DFT results

NbTaS₅ (P2/m, monoclinic)
functional: r2SCAN meta-GGA
formation energy: -0.77 eV/atom

Sn₂CaLi (F4̄3m, cubic)
functional: MACE-MPA-0 (machine-learned potential)
formation energy: -0.27 eV/atom

Zr₂TiO₆ (I4/mmm, tetragonal)
functional: DFT (PBEsol)
formation energy: -3.27 eV/atom

Co₃Pd₂PtSi₃ (Amm2, orthorhombic)
functional: MACE-MPA-0 (machine-learned potential)
formation energy: -0.51 eV/atom